Simulation summary

Ba2ZnAs2 (barium zinc arsenide) [Ibam], temperature: 300, grain: 20, mass of: As, mass: 121.8 by Boltzmann equation in the hybrid HSE06, with As's mass set to 121.8 → orientationally averaged κ_ph at room temperature from the BTE with HSE06 force constants and an artificial mass for one element 1.28 W m⁻¹ K⁻¹, largest eigenvalue of the κ_l tensor at room temperature (Peierls–Boltzmann equation, HSE06, mass of one species rescaled) 1.59 W m⁻¹ K⁻¹, lowest directional κ_L at room temperature from the HSE06 phonon Boltzmann transport equation with one element's mass modified 1.01 W m⁻¹ K⁻¹, lattice thermal conductivity anisotropy ratio κ_max/κ_min at room temperature (BTE, HSE06, one element's mass changed) 1.57, directionally averaged lattice thermal conductivity of the isotopically pure crystal at room temperature from the Boltzmann transport equation using HSE06, with an altered atomic mass for one element 1.28 W m⁻¹ K⁻¹, mean relative phonon linewidth at room temperature (BTE, HSE06, one element's mass changed) 2.31 %
MgFeCrO4 (magnesium iron chromium oxide) [Imma], temperature: 300, mass of: Fe, mass: 300.0 by Boltzmann equation in the hybrid HSE06, with Fe's mass set to 300 (remark: without scattering by spins) → orientationally averaged κ_ph at room temperature from the BTE with HSE06 force constants and an artificial mass for one element 19.86 W m⁻¹ K⁻¹, largest eigenvalue of the κ_l tensor at room temperature (Peierls–Boltzmann equation, HSE06, mass of one species rescaled) 21.01 W m⁻¹ K⁻¹, lowest directional κ_L at room temperature from the HSE06 phonon Boltzmann transport equation with one element's mass modified 18.48 W m⁻¹ K⁻¹, lattice thermal conductivity anisotropy ratio κ_max/κ_min at room temperature (BTE, HSE06, one element's mass changed) 1.14, directionally averaged lattice thermal conductivity of the isotopically pure crystal at room temperature from the Boltzmann transport equation using HSE06, with an altered atomic mass for one element 20.20 W m⁻¹ K⁻¹, lattice thermal conductivity along the a axis at room temperature from the Boltzmann transport equation using HSE06, with the mass of one element altered 21.01 W m⁻¹ K⁻¹
Li2CdGeTe4 [I-42m], temperature: 300, mass of: Li, mass: 20.0 by Boltzmann equation in the hybrid HSE06, with Li's mass set to 20 → orientationally averaged κ_ph at room temperature from the BTE with HSE06 force constants and an artificial mass for one element 3.64 W m⁻¹ K⁻¹, largest eigenvalue of the κ_l tensor at room temperature (Peierls–Boltzmann equation, HSE06, mass of one species rescaled) 4.23 W m⁻¹ K⁻¹, lowest directional κ_L at room temperature from the HSE06 phonon Boltzmann transport equation with one element's mass modified 2.44 W m⁻¹ K⁻¹, lattice thermal conductivity anisotropy ratio κ_max/κ_min at room temperature (BTE, HSE06, one element's mass changed) 1.74, directionally averaged lattice thermal conductivity of the isotopically pure crystal at room temperature from the Boltzmann transport equation using HSE06, with an altered atomic mass for one element 3.72 W m⁻¹ K⁻¹, mean relative phonon linewidth at room temperature (BTE, HSE06, one element's mass changed) 1.43 %
strontium orthogermanate [P-3m1], temperature: 300, mass of: Sr, mass: 40.1 by Boltzmann equation in the hybrid HSE06, with Sr's mass set to 40.1 → orientationally averaged κ_ph at room temperature from the BTE with HSE06 force constants and an artificial mass for one element 2.23 W m⁻¹ K⁻¹, largest eigenvalue of the κ_l tensor at room temperature (Peierls–Boltzmann equation, HSE06, mass of one species rescaled) 3.54 W m⁻¹ K⁻¹, lowest directional κ_L at room temperature from the HSE06 phonon Boltzmann transport equation with one element's mass modified 1.57 W m⁻¹ K⁻¹, lattice thermal conductivity anisotropy ratio κ_max/κ_min at room temperature (BTE, HSE06, one element's mass changed) 2.26, directionally averaged lattice thermal conductivity of the isotopically pure crystal at room temperature from the Boltzmann transport equation using HSE06, with an altered atomic mass for one element 2.24 W m⁻¹ K⁻¹, mean relative phonon linewidth at room temperature (BTE, HSE06, one element's mass changed) 3.67 %
trirutile magnesium tantalate, temperature: 300, mass of: Ta, mass: 121.8 by Boltzmann equation in the hybrid HSE06, with Ta's mass set to 121.8 → orientationally averaged κ_ph at room temperature from the BTE with HSE06 force constants and an artificial mass for one element 6.95 W m⁻¹ K⁻¹, largest eigenvalue of the κ_l tensor at room temperature (Peierls–Boltzmann equation, HSE06, mass of one species rescaled) 7.18 W m⁻¹ K⁻¹, lowest directional κ_L at room temperature from the HSE06 phonon Boltzmann transport equation with one element's mass modified 6.50 W m⁻¹ K⁻¹, lattice thermal conductivity anisotropy ratio κ_max/κ_min at room temperature (BTE, HSE06, one element's mass changed) 1.10, directionally averaged lattice thermal conductivity of the isotopically pure crystal at room temperature from the Boltzmann transport equation using HSE06, with an altered atomic mass for one element 6.97 W m⁻¹ K⁻¹, mean relative phonon linewidth at room temperature (BTE, HSE06, one element's mass changed) 3.23 %
Bi3ScMo2O12 (bismuth scandium molybdenum oxide) [C2/c], temperature: 300, grain: 20, mass of: Bi, mass: 73.0 by Boltzmann equation in the hybrid HSE06, with Bi's mass set to 73 → orientationally averaged κ_ph at room temperature from the BTE with HSE06 force constants and an artificial mass for one element 1.58 W m⁻¹ K⁻¹, largest eigenvalue of the κ_l tensor at room temperature (Peierls–Boltzmann equation, HSE06, mass of one species rescaled) 2.20 W m⁻¹ K⁻¹, lowest directional κ_L at room temperature from the HSE06 phonon Boltzmann transport equation with one element's mass modified 1.11 W m⁻¹ K⁻¹, lattice thermal conductivity anisotropy ratio κ_max/κ_min at room temperature (BTE, HSE06, one element's mass changed) 1.98, directionally averaged lattice thermal conductivity of the isotopically pure crystal at room temperature from the Boltzmann transport equation using HSE06, with an altered atomic mass for one element 1.58 W m⁻¹ K⁻¹, mean relative phonon linewidth at room temperature (BTE, HSE06, one element's mass changed) 3.65 %
Cu2HgSiTe2Se2 [Fmm2], temperature: 300, mass of: Hg, mass: 65.0 by Boltzmann equation in the hybrid HSE06, with Hg's mass set to 65 → orientationally averaged κ_ph at room temperature from the BTE with HSE06 force constants and an artificial mass for one element 1.34 W m⁻¹ K⁻¹, largest eigenvalue of the κ_l tensor at room temperature (Peierls–Boltzmann equation, HSE06, mass of one species rescaled) 1.51 W m⁻¹ K⁻¹, lowest directional κ_L at room temperature from the HSE06 phonon Boltzmann transport equation with one element's mass modified 1.23 W m⁻¹ K⁻¹, lattice thermal conductivity anisotropy ratio κ_max/κ_min at room temperature (BTE, HSE06, one element's mass changed) 1.23, directionally averaged lattice thermal conductivity of the isotopically pure crystal at room temperature from the Boltzmann transport equation using HSE06, with an altered atomic mass for one element 1.35 W m⁻¹ K⁻¹, mean relative phonon linewidth at room temperature (BTE, HSE06, one element's mass changed) 5.66 %
PbCd2O4 (lead cadmium oxide) [Imma], temperature: 300, grain: 20, mass of: O, mass: 27.7 by Boltzmann equation in the hybrid HSE06, with O's mass set to 27.7 → orientationally averaged κ_ph at room temperature from the BTE with HSE06 force constants and an artificial mass for one element 7.85 W m⁻¹ K⁻¹, largest eigenvalue of the κ_l tensor at room temperature (Peierls–Boltzmann equation, HSE06, mass of one species rescaled) 8.75 W m⁻¹ K⁻¹, lowest directional κ_L at room temperature from the HSE06 phonon Boltzmann transport equation with one element's mass modified 7.18 W m⁻¹ K⁻¹, lattice thermal conductivity anisotropy ratio κ_max/κ_min at room temperature (BTE, HSE06, one element's mass changed) 1.22, directionally averaged lattice thermal conductivity of the isotopically pure crystal at room temperature from the Boltzmann transport equation using HSE06, with an altered atomic mass for one element 7.89 W m⁻¹ K⁻¹, mean relative phonon linewidth at room temperature (BTE, HSE06, one element's mass changed) 2.30 %
Sr2Hf7O16 (strontium hafnium oxide) [R-3], temperature: 300, mass of: Hf, mass: 91.2 by Boltzmann equation in the hybrid HSE06, with Hf's mass set to 91.2 → orientationally averaged κ_ph at room temperature from the BTE with HSE06 force constants and an artificial mass for one element 5.89 W m⁻¹ K⁻¹, largest eigenvalue of the κ_l tensor at room temperature (Peierls–Boltzmann equation, HSE06, mass of one species rescaled) 6.52 W m⁻¹ K⁻¹, lowest directional κ_L at room temperature from the HSE06 phonon Boltzmann transport equation with one element's mass modified 5.57 W m⁻¹ K⁻¹, lattice thermal conductivity anisotropy ratio κ_max/κ_min at room temperature (BTE, HSE06, one element's mass changed) 1.17, directionally averaged lattice thermal conductivity of the isotopically pure crystal at room temperature from the Boltzmann transport equation using HSE06, with an altered atomic mass for one element 5.90 W m⁻¹ K⁻¹, mean relative phonon linewidth at room temperature (BTE, HSE06, one element's mass changed) 2.37 %
trirutile magnesium antimonate, temperature: 300, mass of: Mg, mass: 121.8 by Boltzmann equation in the hybrid HSE06, with Mg's mass set to 121.8 → orientationally averaged κ_ph at room temperature from the BTE with HSE06 force constants and an artificial mass for one element 25.10 W m⁻¹ K⁻¹, largest eigenvalue of the κ_l tensor at room temperature (Peierls–Boltzmann equation, HSE06, mass of one species rescaled) 26.47 W m⁻¹ K⁻¹, lowest directional κ_L at room temperature from the HSE06 phonon Boltzmann transport equation with one element's mass modified 24.42 W m⁻¹ K⁻¹, lattice thermal conductivity anisotropy ratio κ_max/κ_min at room temperature (BTE, HSE06, one element's mass changed) 1.08, directionally averaged lattice thermal conductivity of the isotopically pure crystal at room temperature from the Boltzmann transport equation using HSE06, with an altered atomic mass for one element 26.82 W m⁻¹ K⁻¹, mean relative phonon linewidth at room temperature (BTE, HSE06, one element's mass changed) 0.70 %
wurtzite-derived magnesium germanium nitride, temperature: 300, mass of: Mg, mass: 65.4 by Boltzmann equation in the hybrid HSE06, with Mg's mass set to 65.4 → orientationally averaged κ_ph at room temperature from the BTE with HSE06 force constants and an artificial mass for one element 56.26 W m⁻¹ K⁻¹, largest eigenvalue of the κ_l tensor at room temperature (Peierls–Boltzmann equation, HSE06, mass of one species rescaled) 58.04 W m⁻¹ K⁻¹, lowest directional κ_L at room temperature from the HSE06 phonon Boltzmann transport equation with one element's mass modified 54.44 W m⁻¹ K⁻¹, lattice thermal conductivity anisotropy ratio κ_max/κ_min at room temperature (BTE, HSE06, one element's mass changed) 1.07, directionally averaged lattice thermal conductivity of the isotopically pure crystal at room temperature from the Boltzmann transport equation using HSE06, with an altered atomic mass for one element 62.60 W m⁻¹ K⁻¹, mean relative phonon linewidth at room temperature (BTE, HSE06, one element's mass changed) 0.55 %
Ca2Si5N8 [Cc], temperature: 300, mass of: Ca, mass: 7.0 by Boltzmann equation in the hybrid HSE06, with Ca's mass set to 7 → orientationally averaged κ_ph at room temperature from the BTE with HSE06 force constants and an artificial mass for one element 11.75 W m⁻¹ K⁻¹, largest eigenvalue of the κ_l tensor at room temperature (Peierls–Boltzmann equation, HSE06, mass of one species rescaled) 14.06 W m⁻¹ K⁻¹, lowest directional κ_L at room temperature from the HSE06 phonon Boltzmann transport equation with one element's mass modified 9.94 W m⁻¹ K⁻¹, lattice thermal conductivity anisotropy ratio κ_max/κ_min at room temperature (BTE, HSE06, one element's mass changed) 1.41, directionally averaged lattice thermal conductivity of the isotopically pure crystal at room temperature from the Boltzmann transport equation using HSE06, with an altered atomic mass for one element 11.78 W m⁻¹ K⁻¹, mean relative phonon linewidth at room temperature (BTE, HSE06, one element's mass changed) 1.14 %
Y2SiTe [R-3m], temperature: 300, mass of: Si, mass: 75.0 by Boltzmann equation in the hybrid HSE06, with Si's mass set to 75 (remark: without scattering by electrons; metallic, and in good metals electrons carry most of the heat; the lattice part leaves out scattering by electrons, so may be too high) → orientationally averaged κ_ph at room temperature from the BTE with HSE06 force constants and an artificial mass for one element 12.55 W m⁻¹ K⁻¹, largest eigenvalue of the κ_l tensor at room temperature (Peierls–Boltzmann equation, HSE06, mass of one species rescaled) 12.58 W m⁻¹ K⁻¹, lowest directional κ_L at room temperature from the HSE06 phonon Boltzmann transport equation with one element's mass modified 12.54 W m⁻¹ K⁻¹, lattice thermal conductivity anisotropy ratio κ_max/κ_min at room temperature (BTE, HSE06, one element's mass changed) 1.00, directionally averaged lattice thermal conductivity of the isotopically pure crystal at room temperature from the Boltzmann transport equation using HSE06, with an altered atomic mass for one element 13.12 W m⁻¹ K⁻¹, lattice thermal conductivity along the a axis at room temperature from the Boltzmann transport equation using HSE06, with the mass of one element altered 12.54 W m⁻¹ K⁻¹
zincblende Ge0.5Si0.5, temperature: 300, mass of: Si, mass: 72.6 by Boltzmann equation in the hybrid HSE06, with Si's mass set to 72.6 → orientationally averaged κ_ph at room temperature from the BTE with HSE06 force constants and an artificial mass for one element 82.70 W m⁻¹ K⁻¹, largest eigenvalue of the κ_l tensor at room temperature (Peierls–Boltzmann equation, HSE06, mass of one species rescaled) 82.70 W m⁻¹ K⁻¹, lowest directional κ_L at room temperature from the HSE06 phonon Boltzmann transport equation with one element's mass modified 82.70 W m⁻¹ K⁻¹, lattice thermal conductivity anisotropy ratio κ_max/κ_min at room temperature (BTE, HSE06, one element's mass changed) 1.00, directionally averaged lattice thermal conductivity of the isotopically pure crystal at room temperature from the Boltzmann transport equation using HSE06, with an altered atomic mass for one element 91.68 W m⁻¹ K⁻¹, mean relative phonon linewidth at room temperature (BTE, HSE06, one element's mass changed) 0.30 %
Li2CdSnS4 (lithium cadmium tin sulfide) [Pmn21], temperature: 300, mass of: Li, mass: 63.5 by Boltzmann equation in the hybrid HSE06, with Li's mass set to 63.5 → orientationally averaged κ_ph at room temperature from the BTE with HSE06 force constants and an artificial mass for one element 5.13 W m⁻¹ K⁻¹, largest eigenvalue of the κ_l tensor at room temperature (Peierls–Boltzmann equation, HSE06, mass of one species rescaled) 6.19 W m⁻¹ K⁻¹, lowest directional κ_L at room temperature from the HSE06 phonon Boltzmann transport equation with one element's mass modified 3.57 W m⁻¹ K⁻¹, lattice thermal conductivity anisotropy ratio κ_max/κ_min at room temperature (BTE, HSE06, one element's mass changed) 1.73, directionally averaged lattice thermal conductivity of the isotopically pure crystal at room temperature from the Boltzmann transport equation using HSE06, with an altered atomic mass for one element 5.24 W m⁻¹ K⁻¹, mean relative phonon linewidth at room temperature (BTE, HSE06, one element's mass changed) 2.51 %
Ca2Hf7O16 (calcium hafnium oxide) [R-3], temperature: 300, grain: 20, mass of: Ca, mass: 87.6 by Boltzmann equation in the hybrid HSE06, with Ca's mass set to 87.6 → orientationally averaged κ_ph at room temperature from the BTE with HSE06 force constants and an artificial mass for one element 4.28 W m⁻¹ K⁻¹, largest eigenvalue of the κ_l tensor at room temperature (Peierls–Boltzmann equation, HSE06, mass of one species rescaled) 4.35 W m⁻¹ K⁻¹, lowest directional κ_L at room temperature from the HSE06 phonon Boltzmann transport equation with one element's mass modified 4.13 W m⁻¹ K⁻¹, lattice thermal conductivity anisotropy ratio κ_max/κ_min at room temperature (BTE, HSE06, one element's mass changed) 1.05, directionally averaged lattice thermal conductivity of the isotopically pure crystal at room temperature from the Boltzmann transport equation using HSE06, with an altered atomic mass for one element 4.29 W m⁻¹ K⁻¹, mean relative phonon linewidth at room temperature (BTE, HSE06, one element's mass changed) 2.98 %